TlZr2C MAX phase, geometry optimized at the r²SCAN level
functional: r²SCAN with spin–orbit coupling + Boltzmann transport with a constant mean free path
remark: the same calculation in r2SCAN missed its lab check; so anisotropic that a polycrystal's value can lie far from the mean
apparent carrier density from the size of the mean Hall coefficient at 295 K: 0.470 ×10²² cm⁻³
Hall mobility at 295 K per nm of mean free path: 6.06 cm²/(V s)

quartz (SiO2) (#154), Ga-on-Si substitution adjacent to an As-on-Si substitution, charge state 0
functional: r2SCAN
remark: such values missed their lab check
initial-state Si 2p binding-energy shift from the perfect crystal (one atom 4.4 Å from the defect's centre): -0.60 eV
initial-state O 1s binding-energy shift from the perfect crystal (one atom 4.6 Å from the defect's centre): -0.21 eV

the reaction ScCl3* → ScCl2* + Cl* on Al/Sc-terminated Al3Sc(111)
functional: r²SCAN+rVV10//rev-vdW-DF2
remark: this method puts whole depositions too far uphill
reaction energy (each species adsorbed separately): 0.67 eV

bare W(110), reaction Ta(NMe2)5 → Ta(NMe2)4* + NMe2* (Ta(NMe2)5 = pentakis(dimethylamido)tantalum) at a full inhibitor layer of (dimethylamino)trimethylsilane (bound by SiMe3(NMe2) → SiC5H14N* + ½ H2; 2.0 per nm²), less one molecule per cell,, 1.48 nm² cell, gas at 10 Pa
functional: transition-state theory on rev-vdW-DF2//r²SCAN+rVV10
remark: not checked against measurements; its electronic state is in doubt; the top may be a constrained point on the way into the layer; with estimated vibrations
Arrhenius activation energy of the reaction from the adsorbed state (250 °C): 0.93 eV
log10 of the rate constant of the reaction from the adsorbed state in s⁻¹ (250 °C): 0.7
log10 of the forward rate per site in s⁻¹, ignoring the reverse reaction (250 °C): -5.1